{"formula": "a-InGaZnO4 with interstitial O", "case": "at a site where it rests at charge 0 as a peroxide ion, with O bonded to Ga at 2.00 Å, Zn at 2.28 Å, and O bonded to Ga at 1.93 Å, Zn at 2.14 Å, In at 2.43 Å", "xc": "HSE06 hybrid DFT", "remark": "a learned potential made the glass; not checked against measurements, and a related check on crystals missed; a single hole may be bound too weakly; one site in one model; includes a lasting rearrangement of the glass; a lower form of another sort isn't counted", "effective Hubbard correlation energy U of the defect [eV]": -1.35}